When MoGeSi(100) surface (P4/nmm) (film 3.4 angstroms in thickness) is calculated with HSE06 (remark: doubtful: it includes the strain energy of another functional's geometry), the surface energy γ is 2.13 J/m2.
When the (001) surface of SrSeO3 (P21/m) (18.7 Å film) is calculated with WC (remark: doubtful: it includes the strain energy of another functional's geometry), the surface energy γ is 0.35 J/m2.
We ran r²SCAN on the (001) surface of CeAgSi2 (cerium silver silicide) (Cmcm) (film 8.3 angstroms in thickness) (remark: doubtful: it includes the strain energy of another functional's geometry) and found that its surface energy γ is 1.30 J/m2.
When the (110) surface of Ti-Ir-Au compound Ti4IrAu (P4/mmm) (film 8.6 angstroms in thickness) is calculated with r²SCAN+SOC (remark: doubtful: it includes the strain energy of another functional's geometry), the surface energy γ is 2.12 J/m2.
When the (110) surface of Fe8Ni (I4/mmm) (11.9 Å film) is calculated with EAM (force field), the surface energy γ is 1.65 J/m2.
We ran vdW-DF2 on Si2CSn(100) surface (Fmm2) (film 9.2 angstroms in thickness) (remark: doubtful: it includes the strain energy of another functional's geometry) and found that its surface energy γ is 0.79 J/m2.
When the (101) surface of Pd-Al compound Pd3Al (I4/mcm) (film 6.7 angstroms in thickness) is calculated with r²SCAN+SOC (remark: doubtful: it includes the strain energy of another functional's geometry), the surface energy γ is 1.54 J/m2.
When Ga5N2PAs2(11-20) surface (R3m) (film 5.5 angstroms in thickness) is calculated with HSE06 (remark: doubtful: it includes the strain energy of another functional's geometry), the surface energy γ is 0.50 J/m2.
We ran SevenNet-l3i5 (machine-learned potential) on the (100) surface of beta-MoGe2 (I4/mmm) (8.2 Å film) and found that its surface energy γ is 1.48 J/m2.
When the (100) surface of BaLaFeO4 (barium lanthanum iron oxide) (I4mm) (film 5.6 angstroms in thickness) is calculated with r²SCAN, the surface energy γ is 1.00 J/m2.
When the (001) surface of TaTi4C5 (tantalum titanium carbide) (I4/m) (film 6.5 angstroms in thickness) is calculated with PBEsol, the surface energy γ is 1.88 J/m2.
When the (110) surface of Sc-Ru-Pd compound Sc5RuPd4 (P4/mmm) (film 4.6 angstroms in thickness) is calculated with HSE03 (remark: doubtful: it includes the strain energy of another functional's geometry), the surface energy γ is 1.39 J/m2.